DFT results

## As2Te3, sheet
WC results
electron affinity χ: 4.08 eV

## ordered GaTe0.5Se0.25S0.25, ultrathin sheet
HSE06@PBE results
remark: doubtful
electron affinity χ: 3.77 eV

## GeSb2STe3, sheet
HSE03 results
remark: doubtful
electron affinity χ: 4.65 eV

## In5GaSe6, ultrathin sheet
PBE+D3(BJ) results
remark: doubtful
electron affinity χ: 4.39 eV

## WSSe, sheet
HSEsol results
remark: doubtful
electron affinity χ: 3.14 eV

## Mg2SnBr6, ultrathin sheet, strained +3% along both in-plane axes
DFT-LDA results
electron affinity χ: 4.08 eV

## InGaSe3, ultrathin sheet, +2% in-plane uniaxial strain perpendicular to the shortest lattice vector, other dimensions fixed
DFT-LDA results
remark: doubtful
electron affinity χ: 6.18 eV

## aluminum nitride, ultrathin sheet
DFT (PBEsol) results
electron affinity χ: 2.46 eV

## CdO, sheet, +1.2% biaxial strain in its plane
rSCAN results
electron affinity χ: 4.13 eV

## sodium tetrachlorobismuthate, ultrathin sheet
HSE06@PBE results
electron affinity χ: 4.37 eV

## Ga3Se2S, ultrathin sheet
r2SCAN+D3(BJ) results
remark: doubtful
electron affinity χ: 3.50 eV

## ZrSSe, ultrathin sheet, strained +0.8% along both in-plane axes
vdW-DF-C09 results
remark: doubtful
electron affinity χ: 5.10 eV

## ScSbTe3, ultrathin sheet
r2SCAN meta-GGA results
remark: doubtful: the k-points may have missed a band edge, or a crossing of bands
electron affinity χ: 3.51 eV

## lead(II) oxide, ultrathin sheet
DFT-LDA results
remark: doubtful
electron affinity χ: 2.49 eV

## MoSSe, ultrathin sheet
LAK results
remark: doubtful
electron affinity χ: 4.73 eV

## platinum diselenide, ultrathin sheet, strained -1.5% along both in-plane axes
DFT (PBEsol) results
electron affinity χ: 4.31 eV

## WTiMoS6, ultrathin sheet, uniaxial ΔL/L0 = -0.5% along the in-plane direction orthogonal to a shortest lattice vector
DFT (PBE) results
electron affinity χ: 5.78 eV

## tungsten disulfide, ultrathin sheet, strained +3% along both in-plane axes
DFT (PBE) results
electron affinity χ: 4.26 eV

## indium monoselenide, ultrathin sheet, strained -0.75% along both in-plane axes
PBE+D3(BJ)+SOC results
electron affinity χ: 4.47 eV

## CaSn3O4, ultrathin sheet
SCAN results
remark: doubtful
electron affinity χ: 1.68 eV

## antimony trisulfide, ultrathin sheet
DFT (PBE) results
electron affinity χ: 4.27 eV

## boron antimonide, ultrathin sheet
HSE06@PBE results
electron affinity χ: 4.04 eV

## nickel bromide, ultrathin sheet, uniaxial ΔL/L0 = -2% along the in-plane direction orthogonal to a shortest lattice vector
DFT (PBE) results
electron affinity χ: 4.92 eV

## MgAu2SiS4, ultrathin sheet
DFT (PBEsol) results
electron affinity χ: 3.48 eV